Calculated properties

According to r²SCAN ΔSCF on r²SCAN+rVV10 geometries, a Hf atom (in Cl2HHfO; bonded to O and 2 Cl, and to 3 O of the surface) of the adsorbed product of the step O-HfCl3* + H2O → O-HfCl2(OH)* + HCl (earlier: HfCl4 binds at O-H and loses Cl as HCl) on hydroxylated monoclinic HfO₂ (1̄11) facet with 2.3 terminal OH and 2.3 μ-OH groups per nm² (θ = 0.76 nm⁻²) (remark: not checked against measurements; the product may have lower forms; less sure for a transition metal in a compound) has a hafnium 4f7/2 core-electron binding energy shift (ΔCEBE) from Hf bonded to 4 Cl in gaseous HfCl₄ of -2.41 eV, an initial-state part of BE(Hf 4f7/2) − BE(4f7/2 of Hf bonded to 4 Cl in HfCl₄ gas) of -1.34 eV and a core-hole screening part of the Hf 4f7/2 CLS relative to Hf coordinated to 4 Cl in an isolated HfCl₄ molecule of -1.07 eV.
At the r²SCAN ΔSCF on r²SCAN+rVV10 geometries level, a Hf atom (bonded to 4 Cl, and to 2 O of the surface) of intact adsorbed HfCl4 on bare a-Al₂O₃ surface (θ = 0.90 nm⁻²) (remark: not checked against measurements; one small patch, and a learned potential made the glass; at best metastable, as a reacted form is lower; less sure for a transition metal in a compound) shows a hafnium 4f7/2 core-electron binding energy shift (ΔCEBE) from Hf bonded to 4 Cl in gaseous HfCl₄ of -1.02 eV, an initial-state part of BE(Hf 4f7/2) − BE(4f7/2 of Hf bonded to 4 Cl in HfCl₄ gas) of -0.07 eV and a core-hole screening part of the Hf 4f7/2 CLS relative to Hf coordinated to 4 Cl in an isolated HfCl₄ molecule of -0.95 eV.
According to HSE06 ΔSCF on r²SCAN+rVV10 geometries, a Hf atom (in C6H18HfN3; bonded to 3 N, and to P of the surface) of the adsorbed product of the step Hf(NMe2)4 → Hf(NMe2)3* + NMe2* on clean InP(110) (θ = 0.68 nm⁻²) (remark: not checked against measurements; the product may have lower forms; less sure for a transition metal in a compound) has a BE(Hf 4f7/2) − BE(Hf 4f7/2, Hf bonded to 4 N in gaseous Hf(NMe2)4) of 0.66 eV.
At the PBEsol ΔSCF on r²SCAN+rVV10 geometries level, a Hf atom (in Br2HHfO; bonded to O and 2 Br, and to 2 O of the surface) of the adsorbed product of the step O-HfBr3* + H2O → O-HfBr2(OH)* + HBr (earlier: HfBr4 binds at O-H and loses Br as HBr) on hydroxylated α-cristobalite SiO₂(101) (single silanols, 4.9 OH/nm²) (θ = 0.61 nm⁻²) (remark: not checked against measurements; the product may have lower forms; less sure for a transition metal in a compound) shows a hafnium 4f7/2 core-electron binding energy shift (ΔCEBE) from Hf bonded to 4 Br in gaseous HfBr₄ of -1.34 eV.
At the r²SCAN ΔSCF on r²SCAN+rVV10 geometries level, a Hf atom (in C11H13Hf; bonded to 11 C, and to O of the surface) of reacted HfCp2Me2 (split into C11H13Hf (on O) and CH3 (on Ru)) on Ru(0001), with a quarter layer of O in hcp hollows (2×2) (coverage 0.99 per nm²) (remark: not checked against measurements; other products may be lower; less sure for a transition metal in a compound) shows a core-level Hf 4f7/2 binding-energy shift (relative to Hf bonded to 12 C in gaseous HfCp2Me2, after adding the adsorbate-free surface's work function) of -0.06 eV, an initial-state part of the Hf 4f7/2 shift (relative to Hf bonded to 12 C in gaseous HfCp2Me2, after adding the adsorbate-free surface's work function) of 1.86 eV and a final-state (screening) part of the Hf 4f7/2 shift (relative to Hf bonded to 12 C in gaseous HfCp2Me2, after adding the adsorbate-free surface's work function) of -1.92 eV.
According to HSE06 ΔSCF on r²SCAN+rVV10 geometries, a Hf atom (in Cl3Hf; bonded to 3 Cl, and to 2 O of the surface) of the adsorbed product of the step O-H* + HfCl4 → O-HfCl3* + HCl on amorphous InGaZnO₄ surface at a coverage of 6.9 OH per nm² (θ = 0.86 nm⁻²) (remark: not checked against measurements; one small patch, and a learned potential made the glass; the surface is metastable, as it has a lower form; the product may have lower forms; less sure for a transition metal in a compound) has a hafnium 4f7/2 core-electron binding energy shift (ΔCEBE) from Hf bonded to 4 Cl in gaseous HfCl₄ of -2.20 eV.
According to PBEsol ΔSCF on r²SCAN+rVV10 geometries, a Hf atom (in C12H33HfN4; bonded to 4 N, and to 2 O of the surface) of reacted Hf(NEtMe)4 (turned into C12H33HfN4 (with H from the slab, on O and Zr)) on hydroxylated monoclinic ZrO₂ (1̄11) facet with 4.5 μ-OH groups per nm² (θ = 0.75 nm⁻²) (remark: not checked against measurements; other products may be lower; less sure for a transition metal in a compound) has a Hf 4f7/2 BE shift (ref. Hf bound to 4 N in gaseous TEMAH) of 0.49 eV.